First-principles data

clean Ru(0001) surface, C atom (bonded to H and 2 C, and to 2 Ru of the surface; one of 3 alike) of intact adsorbed Mo(C6H6)2, coverage = 0.99/nm2 by r2SCAN ΔSCF on r2SCAN+rVV10 geometries (remark: its lab check passed, but had no case like this; partly dissociated, with a bond stretched by over 18%; at best metastable, as a reacted form is lower) -> C 1s XPS peak position on a Fermi-referenced binding-energy scale calibrated with one measured line 284.81 eV
intermediate in the gas-phase ligand-exchange reaction WCl5 + AlI3 → WCl4I + AlClI2, doublet, with both the old and the new bonds by ωB97M-V//ωB97X-D3(BJ) (remark: not checked against measurements; strong spin-orbit coupling is left out) -> H_rel (298 K, separated reactants as zero) -101.6 kJ/mol
GaN (P63mc) with Si on 2.78% of the Ga sites (1.2×10²¹ cm⁻³), periodic array of neutral dopants, at the undoped r2SCAN lattice, no spin-orbit coupling by LAK on r2SCAN geometries (remark: the same calculation in HSE06 missed its lab check) -> calculated bandgap shift upon doping, measured between the host-like band edges -0.024 eV
amorphous SiO2 surface with OH at an areal density of 4.1 nm⁻², Si atom (in C5H13O2Si; bonded to 2 O and C, and to O of the surface) of the adsorbed product of the step O-H* + Si(nPr)(OMe)3 → O-Si(nPr)(OMe)2* + MeOH, coverage = 0.69/nm2 by r2SCAN on r2SCAN+rVV10 geometries (remark: one small patch, and a learned potential made the glass; the surface is metastable, as it has a lower form; the product may have lower forms) -> Bader atomic charge q(Si) in the electronic ground state 3.10 e, final-state Bader charge of Si, including the core-hole charge 2.97 e, adsorbate's uptake of Bader electrons in response to core ionisation (overstates the charge transfer) 0.21
CH3OH adsorbed on Ir(211) precovered with 1.6 hfac per nm², 1.82 nm² cell, hfac: hexafluoroacetylacetonate by optB88-vdW//rev-vdW-DF2 (remark: the same calculation in rev-vdW-DF2 missed its lab check on clean surfaces) -> adsorption energy, with more negative values meaning stronger binding -1.33 eV
gaseous (tert-butylimido)tris(diethylamido)niobium (Nb(NtBu)(NEt2)3), Nb atom (bonded to 4 N), isolated, in vacuum by RPBE ΔSCF on r2SCAN+rVV10 geometries (remark: its lab check passed, but lacked some of these elements; its calibration, in a metal, may not carry over; less sure for a transition metal in a compound) -> Nb 3d5/2 CEBE (vs. vacuum, calibrated to one measured line) 209.39 eV
bare Cu(111), reaction [C4H10O3P]* + MoO2Cl2 → Cl* + [C4H10O3P]MoO2Cl* at a full inhibitor layer of butylphosphonic acid (bound by BuPO3H2 → PC4H10O3* + ½ H2; 5.4 per nm²), 1.48 nm² cell, gas at 10 Pa by transition-state theory on optB88-vdW//r2SCAN+rVV10 (remark: not checked against measurements; a higher saddle may lie on the way; from a constrained structure, not a true saddle; the top may be a constrained point on the way into the layer; with estimated vibrations) -> Arrhenius activation energy of the reaction from the adsorbed state at 400 °C 1.66 eV, lg(k/s⁻¹) for the reaction starting from the adsorbed state, 400 °C 0.5, log10 of the forward turnover frequency in s⁻¹ at 400 °C, neglecting the reverse reaction -9.7
clean (001)-oriented anatase-type TiO2 surface, surface O atom (bonded to 3 Ti; 2.5 Å below the surface's top heavy atom; one of 9 alike) by r2SCAN on r2SCAN+rVV10 geometries (remark: the real surface's full reconstruction is left out) -> Bader atomic charge q(O) in the electronic ground state -1.15 e, final-state Bader charge of O, including the core-hole charge -0.75 e
neutral loss of NCO on electron ionization of gaseous AsCl2(NCO) (products: AsCl2⁺ + NCO + 2 e⁻) by CCSD(T)//ωB97X-D3(BJ) (remark: not checked against measurements) -> minimum energy thermochemically required for the reaction at 0 K 11.90 eV
CdI2-type HfS2, As_{Hf} by HSE06 (remark: a further charge may be stable; this method missed its lab check) -> maximum stable charge state 0.00 e, lowest stable charge state -1 e
C_Sc in ScSi(010) (Sc termination, depth 4.8 Å), axes c < a < b, C relaxes off the site by rev-vdW-DF2 (remark: this method missed its lab check on pure metals; run without spin, though it may be magnetic; metastable, as the impurity lies lower away from the site) -> substitution energy of C for Sc (C referenced to gas-phase CH4 minus 2 H2, Sc to solid Sc) 5.94 eV
monoclinic HfO2 (space group P2_1/c), diffusion of interstitial vanadium, path: the lowest for long-range travel along one line, charge +2 by r²SCAN (remark: a rival form or path lies close; the supercell may bias an open shell's anisotropy; it may have changed its form; not checked against measurements) -> diffusion barrier at +2% equibiaxial strain in the (001) plane 2.248 eV
N_O in a-InGaZnO4, at an O position whose bonds measured 1.84 and 1.88 Å to Ga and 2.03 Å to Zn before the defect was introduced by HISS (remark: a learned potential made the glass; not checked against measurements, and a related check on crystals missed; one site in one model) -> transition level ε(+1/−1) measured down from the CBM 1.31 eV, transition level ε(+1/−1) measured from the VBM 2.14 eV
bilayer of α-In2Se3 (fourfold side down) on α-In2Se3 (fourfold side up) in AcBbA AbBcA stacking, +2% equibiaxial strain, bottom-up stacking notation, uppercase anions by r2SCAN+rVV10 (remark: not checked against measurements; a layer's own planes slip at some shifts, so it may keep its form only by symmetry) -> energy referenced to the AcBbA BcCaB stacking sequence 101.30 meV per unit cell, interlayer separation measured between the facing planes of atoms 3.933 Å
the reaction Co(EtCp)* + H* → Co* + EtCpH* on Co(0001), EtCpH: 1-ethylcyclopentadiene by r2SCAN+rVV10//rev-vdW-DF2 (remark: this method puts whole depositions too far uphill) -> energy change of the surface reaction, each species adsorbed on its own 0.79 eV
Lu-substituted wurtzite Al0.67Sc0.33N (2.08% cation-site substitution), fully relaxed, single Al31Sc16LuN48 SQS by r2SCAN+rVV10 (remark: this method missed its lab check) -> electromechanical coupling factor kt² 21.8 %
NH3 adsorbed on Cl-terminated Si(100)-(2×1) with one Cl per dimer atom, intact molecule, surface coverage 0.85 nm^-2 by r2SCAN+rVV10 -> q_ads (Bader, net) 0.02 e, adsorption-induced change in vacuum level, ΔE_vac -0.33 eV
BF3* on Mo(111) by r2SCAN+rVV10//rev-vdW-DF2 (remark: the same calculation in rev-vdW-DF2 missed its lab check) -> adsorption energy, with more negative values meaning stronger binding -1.47 eV, ΔE_f (vs. HF(g), BH3(g), H2(g)) -5.76 eV
bixbyite In2O3, B_{In}, Wyckoff position 24d, coordinated by 6 O at an average distance of 2.19 Å by HSE06 (remark: the carriers may be the host's own; a charge may not be stable; the host's gap may be too narrow) -> transition level ε(+4/+2) measured from the VBM 0.48 eV, transition level ε(+4/+2) measured down from the CBM 2.13 eV, transition level ε(+2/0) measured from the VBM 1.15 eV, transition level ε(+2/0) measured down from the CBM 1.45 eV
monoclinic O2Zr, C_{O}-C_{O} associate, q = -2, 4-fold and 3-fold coordinated O sites, host O–Zr bond lengths 2.15–2.27 Å and 2.05–2.16 Å, respectively by r²SCAN (remark: such values missed their lab check) -> initial-state O 1s core-level shift ΔE_B with respect to the perfect crystal for the atom at 2.7 Å from the defect centre -0.58 eV, initial-state O 1s core-level shift ΔE_B with respect to the perfect crystal for the atom at 2.8 Å from the defect centre -0.48 eV, initial-state O 1s core-level shift ΔE_B with respect to the perfect crystal for the atom at 3.0 Å from the defect centre -0.37 eV, initial-state O 1s core-level shift ΔE_B with respect to the perfect crystal for the atom at 3.1 Å from the defect centre -0.38 eV, initial-state O 1s core-level shift ΔE_B with respect to the perfect crystal for the atom at 3.2 Å from the defect centre -0.17 eV, initial-state O 1s core-level shift ΔE_B with respect to the perfect crystal for the atom at 3.3 Å from the defect centre -0.25 eV
pristine (100) facet of MgO, one impact of a neutral 35 eV Ar atom, incident along the normal, on a line that passes 1.09 Å from O at the top and 1.11 Å from Mg at the top, slab at 0 K by r2SCAN molecular dynamics (remark: not checked against measurements; the total energy wasn't well conserved; one trajectory, not a mean) -> exit energy of the reflected Ar 7.25 eV, energy ratio E_1/E_0 of the scattered Ar projectile 20.7 %
gaseous SnCpCl3⁻, doublet, anion of: trichloro(cyclopentadienyl)tin by ωB97X-D3(BJ) -> minimum Sn–C distance between central atom and ligand 2.415 Å, maximum centre-to-ligand Sn–C distance 3.602 Å, minimum Sn–Cl distance between central atom and ligand 2.410 Å, maximum centre-to-ligand Sn–Cl distance 2.483 Å, angle between two Sn–Cl bonds 98 degrees, narrowest Cl-Sn-Cp angle 109 degrees
gaseous CF2BrI⁺, doublet, cation of: bromodifluoroiodomethane by ωB97X-D3(BJ) -> Hirshfeld charge of the carbon atom 0.17 e, Hirshfeld partial charge on each fluorine atom 0.00 e, Hirshfeld charge of the bromine atom 0.28 e, Hirshfeld charge of the iodine atom 0.54 e, C Hirshfeld spin population 0.02, Hirshfeld N_α − N_β for each F atom 0.00
NiSi(111) slab with one Ga atom substituted at the Ni site 1.7 Å below its Ni/Si-terminated surface, lattice parameters b < a < c by rev-vdW-DF2 (remark: this method missed its lab check on pure metals; metastable, as the impurity lies lower away from the site) -> substitution energy ΔE_sub (Ga source: GaH3 gas minus 3/2 H2, Ni sink: bulk ferromagnetic Ni) 0.32 eV, E_seg (vs. equivalent site 4.0 Å deep, negative when this site is preferred) -0.52 eV